CuAg3Cl2Br2 (space group R-3m) (pressurized to 3 GPa) was studied in PET-OMAD-S (machine-learned potential), where its volume equals 19.3 Å³/atom.
L10 CuNi was studied in PBEsol (remark: without LO-TO splitting), where its highest phonon wavenumber at q = 0 (without LO–TO splitting) equals 289 cm⁻¹.